DFT results

Task: estimate the r²SCAN on r²SCAN+rVV10 geometries result for a surface Al atom (bonded to 5 O, and to O of the adsorbate; 1.9 Å below the adsorbate-free surface's top heavy atom) beside intact adsorbed HCOOH on Al₂O₃ (amorphous, 7.2 surface OH per nm²) (coverage 0.90 per nm²) (remark: one small patch, and a learned potential made the glass; the surface is metastable, as it has a lower form; at best metastable, as a reacted form is lower).
Answer: net Bader charge of the aluminum atom in the ground state 2.52 e and Bader charge of Al with the core hole (hole charge included) 2.97 e